First-principles data

P adatom on free-standing monolayer black phosphorus was studied in HSE06 (remark: such sites, shapes and spins missed their lab check), where its net spin moment (charge +1) equals 0.0 μB, its net spin moment (charge 0) equals 1 μB and its net spin moment (charge -1) equals 0.0 μB. Ga_Al near the a-Al2O3/a-InGaZnO4 interface (5.1 Å into the amorphous Al2O3 from interface 1, at a site bonded to 5 O) was studied in HSE06 (remark: one site in one model), where its net spin moment (charge state 0) equals 0.00 μB, its length of the Ga atom's shortest bond, to O (charge state 0) equals 1.839 Å and its intrinsic atomic orbital (IAO) charge of the Ga atom (charge state 0) equals 1.15 e. an O vacancy with added 2 F near the interface of amorphous SiO2 on amorphous InGaZnO4 (0.8 Å into the amorphous InGaZnO4 from interface 1) was studied in HSE06 (remark: one site in one model), where its net spin moment (charge state 0) equals 0.00 μB. Within HSE06, a dangling bond of Ge3≡Ge• type near the Ge(001)/Al2O3 interface (0.5 Å into the Ge from interface 2, the lower (001) face of Ge against Al2O3) (remark: one site in one model) is found to have a net spin moment (charge state +1) of 0.00 μB, a length of the Ge atom's shortest bond, to Ge (charge state +1) of 2.419 Å and an intrinsic atomic orbital (IAO) charge of the Ge atom (charge state +1) of 0.32 e. an O vacancy near the interface of amorphous Al2O3 on amorphous InGa3Zn2O8 (1.9 Å into the amorphous Al2O3 from interface 1, at a site bonded to 2 Al + 1 Ga) was studied in HSE06 (remark: one site in one model), where its net spin moment (charge state 0) equals 0.00 μB and its shortest distance across the vacancy, Al-Ga (charge state 0) equals 3.17 Å. an O vacancy near the interface of amorphous HfO2 on amorphous Al2O3 (5.2 Å into the amorphous HfO2 from interface 2, at a site bonded to 4 Hf) was studied in HSE06 (remark: one site in one model), where its net spin moment (charge state -1) equals 1 μB, its shortest distance across the vacancy, Hf-Hf (charge state -1) equals 3.19 Å and its largest Hirshfeld spin of one atom, on Hf (charge state -1) equals 0.42 μB. an O vacancy near the interface of SiO2 on 4H-SiC(11-20) (1.7 Å into the amorphous SiO2 from interface 2, at a site bonded to 2 Si) was studied in HSE06 (remark: one site in one model), where its net spin moment (charge state 0) equals 0.00 μB and its shortest distance across the vacancy, Si-Si (charge state 0) equals 2.48 Å. Within HSE06, a Si dangling bond (backed by three Si, a centre of the Pb family) with added H near the interface of Si2N2O/Si(001) (0.9 Å into the Si from interface 1) (remark: one site in one model) is found to have a net spin moment (charge state 0) of 0.00 μB. Within HSE06, N adatom on free-standing monolayer 2H-WS2 (remark: the same atoms are lower as another defect; such sites, shapes and spins missed their lab check) is found to have a net spin moment (charge +1) of 0.0 μB, a distance from the N atom to its nearest neighbour, S (charge +1) of 1.58 Å, a Bader charge of the N atom (charge +1) of -1.40 e, a net spin moment (charge 0) of 1 μB, a distance from the N atom to its nearest neighbour, S (charge 0) of 1.54 Å and a height of the N atom above the sheet's outer atomic plane (charge 0) of 1.49 Å. Within HSE06, the hydrogen interstitial (H_i) in the vicinity of the Si(001)–SiO2 interface (structural model 2) (1.9 Å into the Si from interface 2, bonded to 2 Si at charge +1, bonded to 1 Si at charge -1) (remark: one site in one model) is found to have a net spin moment (charge state -1) of 0.00 μB, a length of the H atom's shortest bond, to Si (charge state -1) of 1.547 Å and an intrinsic atomic orbital (IAO) charge of the H atom (charge state -1) of -0.20 e. Within HSE06, N on Se's site beside a vacancy of Se across the layer in free-standing monolayer 2H-WSe2 (remark: such sites, shapes and spins missed their lab check) is found to have a net spin moment (charge +1) of 0.0 μB, a distance from the N atom to its nearest neighbour, W (charge +1) of 1.94 Å, a Bader charge of the N atom (charge +1) of -1.48 e, a net spin moment (charge 0) of 1 μB, a distance from the N atom to its nearest neighbour, W (charge 0) of 1.94 Å and a Bader charge of the N atom (charge 0) of -1.46 e. Within HSE06, Br on Se's site in free-standing monolayer 1T-ZrSe2 (remark: such sites, shapes and spins missed their lab check) is found to have a net spin moment (charge +1) of 0.0 μB, a distance from the Br atom to its nearest neighbour, Zr (charge +1) of 2.87 Å and a Bader charge of the Br atom (charge +1) of -0.68 e. molybdenum occupying one sulfur site in a single layer of 2H-MoS2 in vacuum with both in-plane lattice constants reduced by 2% was studied in HSE06 (remark: such sites, shapes and spins missed their lab check), where its net spin moment (charge +1) equals 1 μB, its net spin moment (charge 0) equals 2 μB and its net spin moment (charge -1) equals 3 μB. missing O atom with 2 H atoms added, near the boundary of amorphous HfO2 on amorphous In3GaZn2O8 (2.9 Å into the amorphous In3GaZn2O8 from interface 1) was studied in HSE06 (remark: one site in one model), where its net spin moment (charge state +2) equals 0.00 μB. vacant O site near the boundary between non-crystalline HfO2 and non-crystalline InGaZn4O7 (5.4 Å into the amorphous HfO2 from interface 1, at a site bonded to 3 Hf) was studied in HSE06 (remark: one site in one model; the defect moves or rebonds away from this site), where its net spin moment (charge state +2) equals 0.00 μB and its shortest distance across the vacancy, Hf-Hf (charge state +2) equals 3.28 Å. Within HSE06, vacant O site near the boundary between non-crystalline Al2O3 and non-crystalline InGaZn4O7 (0.2 Å into the amorphous InGaZn4O7 from interface 2, at a site bonded to 1 Al + 1 In + 1 Zn) (remark: one site in one model) is found to have a net spin moment (charge state 0) of 0.00 μB and a shortest distance across the vacancy, Zn-In (charge state 0) of 2.60 Å.